Computed values

compound	space group	case	measured	functional	remark	result
NaLiCu2O2	Immm	-	-	HSE06+D4	-	calculated band gap 2.51 eV
Cd4S2SeTe	R3m	neutral Cd vacancy (next to 1 S and 3 Se), 32-atom cell	-	PBEsol	doubtful	net μ_spin per cell 0.103 Bohr magnetons; max. atomic spin moment ms 0.024 Bohr magnetons
(110) AgCoAl surface	I4mm	8.2 Å thick layer	-	MACE-MPA-0 (machine-learned potential)	-	surface energy per unit area 1.40 J/m2
InAs	-	(110)-cut slab, about 9 Å thick, with nitrogen in place of the outermost arsenic	-	PBE	-	EA 4.62 eV
(001) In surface	Im-3m	7.4 Å thick layer	-	LDA	doubtful	electronic density of states near the Fermi level (within about 0.2 eV) 0.358 states/eV per atom
(11-20) wurtzite CdTe surface	P63mc	14.0 Å thick layer	CdTe (F-43m): ionisation energy 5.9 eV (photoemission threshold)	HSE06@PBE	-	VBM depth below vacuum 5.78 eV
In7N2P5	Cm	point defect Ge_P (site 2 of 5), with 20% germanium	-	PBE	doubtful: the k-mesh, or the interpolation on it, may be too coarse	unit-cell edge length a 13.45 Å; b 3.963 Å; lattice parameter c 12.36 Å; average bond length at the dopant site (4 nearest neighbors) 2.695 Å; relative change in volume per atom 2.056 %
(11-20) SrSnMoO6 surface	P312	5.3 Å thick layer	-	PBEsol	-	surface energy per unit area 0.74 J/m2